aluminum zinc tin nitride (Al2ZnSnN4) (Pm) by PBEsol => theoretical bandgap 0.79 eV
Cs2SICl3Br2 (Fmm2) by HSE06 => theoretical bandgap 2.25 eV
Ga2Si2O7 (C2/m) by DD-r²SCANH => theoretical bandgap 7.53 eV
cadmium tin selenide (Cd3SnSe4) (I-42m), +1% uniaxial strain along [100] by HSEsol => theoretical bandgap 1.51 eV
AgCuZnGeTe4 (I-4) by HSE12s (remark: doubtful) => theoretical bandgap 0.53 eV
ordered Ni4Sn0.5Ge0.5 (C2/m), on the lattice of Pd8SnGe by PBEsol+DMFT => theoretical bandgap 0.00 eV
2H-YCuO2 (P6_3/mmc), +1% biaxial strain in the (0001) plane, other dimensions held by HSE06 => theoretical bandgap 3.93 eV; vs expt.: unstrained YCuO2 (phase not stated): optical gap 3.5 eV
barium tin sulfide (Ba3SnS4) (Pmm2), at 6 GPa by r²SCAN+SOC => theoretical bandgap 1.08 eV
yttrium thallium tin iodide (YTlSnI6) (P312) by evGW0@r²SCAN => theoretical bandgap 4.30 eV
cesium yttrium indium iodide (CsYIn2I6) (R3) by GW (G0W0@HSE06) => theoretical bandgap 4.05 eV
LiNbOsSn intermetallic (F-43m) by WC => theoretical bandgap 0.31 eV
strontium manganese antimonide (SrMn2Sb2) (P-3m1), -1% biaxial strain in the (0001) plane by HSE06 (remark: not the ground state; doubtful: it relaxed to a cell whose proportions differ from the given one's by over 8%) => theoretical bandgap 0.00 eV
cesium potassium silver oxide (CsKAg2O4) (C2), -1% biaxial strain in the (001) plane by WC => theoretical bandgap 1.24 eV
cesium lutetium selenide (CsLuSe2) (P6_3/mmc) by HSE06 => theoretical bandgap 2.72 eV
Lu6P3TeSe2 (C2/m) by LDA => theoretical bandgap 0.00 eV
α-Rb2Te by LDA => theoretical bandgap 1.67 eV; vs expt.: Rb2Te (phase not stated): band gap 3.3 eV